Simulation summary

r2SCAN meta-GGA gives Ga4Zn7Sc3 [C2/m, monoclinic] a L* (CIELAB colour) of 81, a CIE a* of 0.00, a CIE b* of 1 and a colour coordinate C* (CIELAB) of 1.
r2SCAN+rVV10 shifted to the HSE06 gap gives RuTlRb2Cl6 [I4/m, tetragonal] a real part of the refractive index at 589 nm with the electric field perpendicular to c of 2.05 and an index of refraction along c at a wavelength of 589 nm of 2.03.
r2SCAN + spin-orbit coupling gives TaBr2F2 [Immm, orthorhombic] a magnitude of the valence-band spin splitting of 0.00 meV, a coefficient α of the SOC-induced valence-band spin splitting of 0.00 eV Å, a spin-orbit-induced spin splitting in the conduction band of 0.00 meV and a spin-splitting coefficient αCB of 0.00 eV Å.
r2SCAN meta-GGA predicts that RhCaSr2Ba [P4/mmm, tetragonal] has a number of 5p electrons per barium atom in filled states of 6.0, a mean energy of the filled barium 5p states measured from the Fermi level of -14.91 eV, a number of 4d electrons per rhodium atom in filled states of 9.1 and a mean energy of the filled rhodium 4d states measured from the Fermi level of -1.63 eV.
r2SCAN meta-GGA predicts that Zn8Au2Ag [Immm, orthorhombic] has a density of states at the Fermi energy of 0.22 per eV per atom.
r2SCAN+rVV10 predicts that RuNaCl5 [C2/c, monoclinic] has an electron effective mass of 40.00 m0.
HSE06 hybrid DFT predicts that CaMo2O10P2 [C2/c, monoclinic] has a max. abs. magnetic moment per Mo atom (within atomic spheres) of 1.49 Bohr magnetons.
r2SCAN+rVV10 predicts that NaAgSnBr6 [P312] has a number of 4d electrons per silver atom in filled states of 9.9, a mean energy of the filled silver 4d states measured from the valence band edge of -2.02 eV, a number of 5s electrons per tin atom in filled states of 1.2, a mean energy of the filled tin 5s states measured from the valence band edge of -8.28 eV, a number of 5p electrons per tin atom in filled states of 1.9 and a number of 4p electrons per bromine atom in filled states of 5.4.
r2SCAN+rVV10 predicts that CuCs2Cl7 [I4/mmm, tetragonal] has a V/N of 28.4 Å^3/atom.
r2SCAN meta-GGA predicts that TaCu2AgS4 [I-42m, tetragonal] has a modulus of rigidity of 18.4 GPa, a Young's modulus (Y) of 51.0 GPa, a Poisson's ratio (μ) of 0.39, a mass per unit volume of 5.61 g/cc, a bulk modulus of 75.3 GPa and a universal elastic anisotropy index of 0.20.
r2SCAN meta-GGA gives Sc5Ni2Si [I4/mcm] a wavelength at the reflectance minimum of 480 nm and a minimum reflectance of the dip of 45 %.
r2SCAN+rVV10 predicts that K2WSe4 [Pnma] has an energy separation between the two highest valence bands of 0.00 eV.